Simulation summary

| Formula | Space group | Case | Method | Remark | Result |
|---|---|---|---|---|---|
| Pd$_4$Au$_5$(010) surface | #71 | t$_{film}$ = 8.5 Å | PBEsol | - | surface energy 1.74 J m⁻² |
| Sc$_3$GaO(10-10) surface | #194 | t$_{film}$ = 21.0 Å | r2SCAN+rVV10 | - | surface energy 1.51 J m⁻² |
| Rh$_3$Pt$_5$ | #5 | point defect Rh$_{\mathrm{Pt}}^{×}$ (next to 4 Pt and 8 Rh), 32-atom host supercell, Pt-rich regime | r2SCAN+SOC | doubtful: it includes the strain energy of another functional's geometry | energy of formation 0.07 eV |
| Ba$_2$SrSTeSe | #6 | - | HSE06 | doubtful: it includes the strain energy of another functional's geometry | formation energy referenced to the P2/m phases of Ba$_3$STeSe and Sr$_3$STeSe 6.537 meV atom⁻¹ |
| stannite-type Cu$_2$CdSiTe$_4$ | - | point defect Sb$_{\mathrm{Cd}}$, substituted fraction x = 1/4 | HSE06 | - | calculated energy gap between occupied and unoccupied states 0.000 eV |
| MgCoF$_5$ | #15 | point defect Au$_{\mathrm{Mg}}$, substituted fraction x = 1/8 | PBEsol | not the ground state | calculated energy gap between occupied and unoccupied states 0.000 eV |
| chromium nitride | #139 | point defect Pb$_{\mathrm{Cr}}$, substituted fraction x = 1/16 | HISS | - | net spin magnetization integrated over the cell 3.044 μ_B; maximum site-projected spin moment 2.663 μ_B |
| ordered Sn$_{0.5}$Ge$_{0.5}$Te | #5 | point defect Bi$_{\mathrm{Sn}}$ (site 2 of 3), substituted fraction x = 1/9 | revTPSS | doubtful: it includes the strain energy of another functional's geometry | substitutional energy 0.61 eV |
| TaAu$_5$(110) surface | #12 | t$_{film}$ = 11.1 Å | EAM (force field) | - | surface energy 1.19 J m⁻² |
| Y2AuZn7 | P-4m2 | neutral Y vacancy, 30-atom cell | r2SCAN | - | mean radial shift ⟨Δr⟩ of the defect's first neighbours (negative if inward) 0.003 Å; maximum displacement of a host atom from its unrelaxed position 0.094 Å |
| LiTaIrAl | F-43m | - | HSE06 | - | calculated largest gap near E$_F$ 1.059 eV; calculated energy gap between occupied and unoccupied states 1.059 eV |
| Zn$_2$Mo$_3$O$_8$ | #186 | point defect Pb$_{\mathrm{Zn}}$ (6-fold site), substituted fraction x = 1/4 | LDA | doubtful: it includes the strain energy of another functional's geometry | substitutional energy 0.69 eV |
| Mg$_3$AlB$_8$ | #191 | point defect B$_{\mathrm{Al}}^{×}$, relative to the pure elements, supercell of 48 atoms | r2SCAN | - | energy of formation 3.06 eV |
| Nb$_7$Pt | #166 | point defect Au$_{\mathrm{Pt}}$, substituted fraction x = 1/4 | PBEsol | - | substitutional energy 1.20 eV |
| Hf6P3SeS5 | Cm | - | rev-vdW-DF2 | - | density of states within about 0.4 eV of the Fermi energy 0.290 states/eV per atom; formation energy referenced to the R-3m phases of Hf$_2$PSe$_2$ and Hf$_2$PS$_2$ 0.683 meV atom⁻¹ |
| Li2CaBr4 | C2/m | (010) surface, 8.5 Å film | PBEsol | - | electron affinity (EA) 2.39 eV |